Calculated properties

When a Zn atom (bonded to 4 O; 3.96 Å from the defect) at an O vacancy holding one H (charge +1; as H on metal; the missing O was bonded to 2 Ga and 1 Zn; nearest metals Ga at 1.7 Å, Zn at 1.8 Å, Ga at 2.8 Å, Zn at 3.4 Å and Ga at 3.7 Å) in InGaZnO4 in a low-density amorphous state at 5.24 g/cm³ is calculated with LAK on r2SCAN geometries (remark: such values missed their lab check; a learned potential made the glass; the structure isn't a minimum in HSE06; includes a lasting rearrangement of the glass), the quadrupole coupling C_Q of ⁶⁷Zn is 22.3 MHz.